Computed values

Compound  Symmetry  Method  Result
Na₇O₂I₃  I4/mmm, #139  DFT-r2SCAN  mean electron effective mass 0.30 m_e
SrEuAg₂S₂F₂  P4mm, #99  DFT-r2SCAN  interband ε2 (0.5 eV) 1.6; interband ε2 (0.75 eV) 1.0; interband ε2 (1 eV) 1.5; interband ε2 (1.25 eV) 1.1; interband ε2 (1.5 eV) 0.63; interband ε2 (2 eV) 0.62